## gas-phase reaction WOCl4(CO) → WOCl4 + CO
PBE0-D3(BJ) results
R(W-C_LG) in the reactant, LG = leaving group: 2.568 Å
total Mayer-Wiberg bond order to the leaving ligand: 0.21
inverse compliance constant of the breaking bond: 24 N/m
net Bader charge on the leaving group in the reactant: 0.02 e
unrelaxed electronic dissociation energy: 41 kJ mol⁻¹

## gas-phase reaction WOF4(CO) → WOF4 + CO
PBE0-D3(BJ) results
R(W-C_LG) in the reactant, LG = leaving group: 2.705 Å
total Mayer-Wiberg bond order to the leaving ligand: 0.15
inverse compliance constant of the breaking bond: 27 N/m
net Bader charge on the leaving group in the reactant: 0.06 e
unrelaxed electronic dissociation energy: 39 kJ mol⁻¹

## gas-phase reaction WMe5 → WMe4 + Me
PBE0-D3(BJ) results
R(W-C_LG) in the reactant, LG = leaving group: 2.125 Å
total Mayer-Wiberg bond order to the leaving ligand: 0.91
inverse compliance constant of the breaking bond: 211 N/m
net Bader charge on the leaving group in the reactant: -0.38 e
unrelaxed electronic dissociation energy: 293 kJ mol⁻¹

## the gas-phase reaction WMe6 → WMe5 + Me
PBE0-D3(BJ) results
R(W-C_LG) in the reactant, LG = leaving group: 2.168 Å
total Mayer-Wiberg bond order to the leaving ligand: 0.85
inverse compliance constant of the breaking bond: 188 N/m
net Bader charge on the leaving group in the reactant: -0.34 e
unrelaxed electronic dissociation energy: 262 kJ mol⁻¹

## gas-phase reaction W(C2Me2)(CO)5 → W(C2Me2)(CO)4 + CO, C2Me2: 2-butyne
PBE0-D3(BJ) results
R(W-C_LG) in the reactant, LG = leaving group: 2.039 Å
total Mayer-Wiberg bond order to the leaving ligand: 0.84
inverse compliance constant of the breaking bond: 240 N/m
net Bader charge on the leaving group in the reactant: -0.29 e
unrelaxed electronic dissociation energy: 208 kJ mol⁻¹

## gas-phase reaction W(C2Me2)(CO)5 → W(CO)5 + butyne, C2Me2: 2-butyne, butyne: 2-butyne
PBE0-D3(BJ) results
R(W-C_LG) in the reactant, LG = leaving group: 2.426 Å
total Mayer-Wiberg bond order to the leaving ligand: 0.50
net Bader charge on the leaving group in the reactant: -0.02 e
unrelaxed electronic dissociation energy: 177 kJ mol⁻¹